Calculated properties

Q: What does ωB97M-V//ωB97X-D3(BJ) give for gas-phase fragmentation of the GeOBr2⁻ anion to GeBr2⁻ and atomic oxygen (remark: not checked against measurements)?
A: The dissociation energy at 0 K is 4.30 eV.

Q: What does HSE give for the F_O–F_i center in Ga1 In1 O4 Zn1 [P2/m, #10] (ordered cations, ground-state configuration in each charge state) (remark: the supercell may bias an open shell's anisotropy; not checked against measurements)?
A: The lowest principal value of the elastic dipole (positive if it expands the crystal) (charge +1, Fermi level at the valence band top) is 12.2 eV, the middle principal value of the elastic dipole (positive if it expands the crystal) (charge +1, Fermi level at the valence band top) is 14.4 eV and the highest principal value of the elastic dipole (positive if it expands the crystal) (charge +1, Fermi level at the valence band top) is 17.4 eV.

Q: What does GGA-PBEsol give for P at the Σ5 (310)[001] symmetric tilt grain boundary in fcc Ir (one solute atom per 0.94 nm²) (remark: only its sign in r2SCAN was checked against measurements)?
A: The Rice-Wang change in the work of separation per solute atom (negative if embrittling) (solute left where the cleavage finds it) is -1.58 eV.

Q: What does ωB97M-V//ωB97X-D3(BJ) give for the gas-phase dissociative ionization e⁻ + SbH2(SiMe3) → SbH(SiMe3) + H⁺ + 2 e⁻ (remark: not checked against measurements)?
A: The thermochemical threshold energy at 0 K is 16.22 eV.

Q: What does LAK on r²SCAN geometries give for a Ga atom (bonded to 5 O; 2.56 Å from the defect) at interstitial H (charge +1; as a hydroxyl; nearest metals Ga at 2.4 Å, In at 2.4 Å, Ga at 2.6 Å, Ga at 2.6 Å and In at 2.8 Å) in amorphous In-Ga oxide (In:Ga = 2:1) (remark: such values missed their lab check; a learned potential made the glass; includes a lasting rearrangement of the glass)?
A: The quadrupole coupling C_Q of ⁷¹Ga is -17.3 MHz.

Task: estimate the ωB97M-V/C-PCM//B3LYP-D4 result for neutral Si–N bond hydrolysis in Si(CH3)3–NHSiH3 (SiCN cluster model) in water (neat H₂O, direct path not via an adduct, 3 added explicit H₂O) (remark: this method missed its lab check).
Answer: Gibbs energy of the reactant complex relative to the separated reactants (25 °C) 24.8 kJ/mol, Gibbs energy of the transition state relative to the separated reactants (Si-O forms, Si-N breaks and H transfer, 25 °C) 134.1 kJ/mol and Gibbs energy of the product complex relative to the separated reactants (25 °C) -10.9 kJ/mol

Task: estimate the CCSD(T) with measured sublimation enthalpies result for the reaction RuOF4(g) + 1/2 CH3CH(CH3)OH(g) → Ru(s) + 3/2 CF2O(g) + 3/2 H2(g) + HF(g).
Answer: reaction enthalpy at 298 K -3.41 eV

Q: What does transition-state theory on r²SCAN+rVV10 give for the reaction Ru(tmm)(CO)3 → C7H5O3Ru* + H* (by C-H scission; Ru(tmm)(CO)3 = tricarbonyl(trimethylenemethane)ruthenium) at a full inhibitor layer of aniline (bound by aniline → C6H6N* + ½ H2; 2.0 per nm²), less one molecule per cell, on bare W(110) (1.48 nm² cell, gas at 10 Pa) (remark: not checked against measurements; with estimated vibrations)?
A: The Arrhenius activation energy of the reaction from the adsorbed state (250 °C) is 0.37 eV, the log10 of the prefactor of the reaction from the adsorbed state in s⁻¹ (250 °C) is 13.1, the log10 of the rate constant of the reaction from the adsorbed state in s⁻¹ (250 °C) is 9.5, the log10 of the reverse rate constant in s⁻¹ (250 °C) is 3.4 and the log10 of the reaction probability per collision (250 °C) is 0.0.